Calculations on a Co-for-Si substitution in ZrSiO$_4$ in I4$_1$/amd, no. 141 with DFT-r2SCAN (remark: this charge state isn't settled) yield a distance from the Co atom to its nearest neighbour, O (charge +2) of 1.66 Å, a displacement of the Co atom from the lattice site (charge +2) of 0.00 Å, a distance from the Co atom to its nearest neighbour, O (charge +1) of 1.69 Å, a displacement of the Co atom from the lattice site (charge +1) of 0.00 Å, a distance from the Co atom to its nearest neighbour, O (charge 0) of 1.75 Å and a displacement of the Co atom from the lattice site (charge 0) of 0.00 Å.
Calculations on interstitial Co in ordered Mg$_{0.5}$Zn$_{0.5}$O in Pmc2$_1$, no. 26 (chemically ordered alloy) with DFT-r2SCAN yield a distance from the Co atom to its nearest neighbour, O (charge +2) of 2.05 Å, a distance from the Co atom to its nearest neighbour, O (charge +1) of 1.86 Å and a distance from the Co atom to its nearest neighbour, O (charge 0) of 1.83 Å.
Calculations on interstitial Co in rhombohedral BaTiO$_3$ with DD-RSH-CAM yield a distance from the Co atom to its nearest neighbour, O (charge +5) of 1.81 Å, a distance from the Co atom to its nearest neighbour, O (charge +3) of 1.81 Å, a distance from the Co atom to its nearest neighbour, O (charge +2) of 1.94 Å, a distance from the Co atom to its nearest neighbour, O (charge +1) of 1.94 Å and a distance from the Co atom to its nearest neighbour, O (charge -1) of 2.04 Å.